Simulation summary

Q: What does rSCAN give for ordered Ga0.5Al0.5N (P-6m2, hexagonal)?
A: The hole mass (harmonic mean over directions) is 0.473 m_e.

Q: What does DFT (PBE) give for InGa2N3 (P63mc) (-1.5% biaxial strain in the (0001) plane)?
A: The hole mass (harmonic mean over directions) is 0.244 m_e, the energy relative to the unstrained cell is 6.003 meV/atom and the mean in-plane stress, positive in tension is -4.917 GPa.

Task: estimate the TPSS result for HfPtS4 (P2/m, monoclinic).
Answer: hole mass (harmonic mean over directions) 0.570 m_e

Q: What does PBE+D3(BJ) give for Br2V (P-3m1, trigonal) (remark: not the ground state; doubtful)?
A: The hole mass (harmonic mean over directions) is 2.926 m_e.

Q: What does GFN1-xTB (tight binding) give for GeN4Si2 (Pm, monoclinic) (+3% shear strain between [010] and [100])?
A: The hole mass (harmonic mean over directions) is 1.981 m_e, the energy relative to the unstrained cell is 2.072 meV/atom and the shear stress is 1.873 GPa.

Task: estimate the DFT (PBEsol) result for Al4As5Ga4P3 (Pm, monoclinic).
Answer: hole mass (harmonic mean over directions) 0.231 m_e

Task: estimate the DFT (PBE) result for Cu2LaO4Y (C2/m, monoclinic).
Answer: hole mass (harmonic mean over directions) 2.012 m_e

Task: estimate the DFT (PBEsol) result for TlSe-type InKS2.
Answer: hole mass (harmonic mean over directions) 0.978 m_e, shear modulus (Hill average) 15.34 GPa, Young's modulus (Hill average) 38.53 GPa, elastic constant C11 47.86 GPa and elastic constant C12 10.88 GPa

Q: What does r2SCAN meta-GGA give for ordered Si0.5Ge0.5O2 (P1, triclinic) (at 4 GPa)?
A: The hole mass (harmonic mean over directions) is 2.336 m_e.

Task: estimate the vdW-DF result for BaO6SrZr2 (Fm-3m, cubic).
Answer: hole mass (harmonic mean over directions) 1.252 m_e

Q: What does DFT (PBE) give for SnGe6SeTe6 (Cm) (+4.5% uniaxial strain along [100])?
A: The hole mass (harmonic mean over directions) is 0.269 m_e.

Q: What does GFN1-xTB (tight binding) give for Mo3S4Se4W (Pm, monoclinic) (-1% biaxial strain in the (001) plane) (remark: doubtful: it relaxed to a cell whose proportions differ from the given one's by over 8%)?
A: The hole mass (harmonic mean over directions) is 1.024 m_e, the energy relative to the unstrained cell is 2.064 meV/atom and the mean in-plane stress, positive in tension is -1.844 GPa.

Task: estimate the r2SCAN meta-GGA result for BaO6PbSrTi (Pmm2, orthorhombic) (+2.4% biaxial strain in the (001) plane, other dimensions held) (remark: doubtful).
Answer: hole mass (harmonic mean over directions) 1.300 m_e

Task: estimate the DFT (PBE) result for MgIr2O4 (Fd-3m) (+3% biaxial strain in the (001) plane).
Answer: hole mass (harmonic mean over directions) 3.522 m_e, energy relative to the unstrained cell 10.56 meV/atom and mean in-plane stress, positive in tension 4.641 GPa

Task: estimate the WC result for ordered CdS0.5Se0.5 (P3m1, trigonal).
Answer: hole mass (harmonic mean over directions) 0.230 m_e

Q: What does SCAN give for zinc-blende ZnS (F-43m) (+0.8% uniaxial strain along [001])?
A: The hole mass (harmonic mean over directions) is 0.392 m_e.
In the lab, unstrained ZnS (zincblende, F-43m) shows a hole mass of 0.59 m_e (300 K).

Task: estimate the DFT (PBEsol) result for SeTe5Zn6 (P3m1, trigonal) (-2% uniaxial strain along [1-100]).
Answer: hole mass (harmonic mean over directions) 0.219 m_e, energy relative to the unstrained cell 2.374 meV/atom and uniaxial stress, positive in tension -1.300 GPa

Task: estimate the DFT-LDA result for Cd4SSeTe2 (P-42m, tetragonal).
Answer: hole mass (harmonic mean over directions) 0.113 m_e

Q: What does DFT (PBEsol) give for MgCd4Se2Te3 (I-4m2) (-0.75% uniaxial strain along [110])?
A: The hole mass (harmonic mean over directions) is 0.220 m_e, the energy relative to the unstrained cell is 0.159 meV/atom and the uniaxial stress, positive in tension is -0.190 GPa.

Q: What does rev-vdW-DF2 give for WMoTe4 (P-3m1) (+2% biaxial strain in the (0001) plane, other dimensions held)?
A: The hole mass (harmonic mean over directions) is 1.342 m_e, the energy relative to the unstrained cell is 9.380 meV/atom and the mean in-plane stress, positive in tension is 2.915 GPa.

Task: estimate the DFT (PBE) result for tetragonal NaNbO3 (P4/mbm, tetragonal) (remark: doubtful).
Answer: hole mass (harmonic mean over directions) 1.700 m_e

Q: What does WC give for zincblende AlAs (+1% biaxial strain in the (001) plane)?
A: The hole mass (harmonic mean over directions) is 0.221 m_e, the energy relative to the unstrained cell is 1.464 meV/atom and the mean in-plane stress, positive in tension is 1.040 GPa.

Q: What does DFT (PBE) give for Zn3STe2 (C222) (+2.4% biaxial strain in the (001) plane, other dimensions held)?
A: The hole mass (harmonic mean over directions) is 0.212 m_e, the energy relative to the unstrained cell is 9.933 meV/atom and the mean in-plane stress, positive in tension is 2.336 GPa.

Task: estimate the PBE+D3(BJ) result for Ga3Se2Te (Cm, monoclinic) (-3.6% biaxial strain in the (001) plane).
Answer: hole mass (harmonic mean over directions) 0.145 m_e, energy relative to the unstrained cell 16.77 meV/atom and mean in-plane stress, positive in tension -2.945 GPa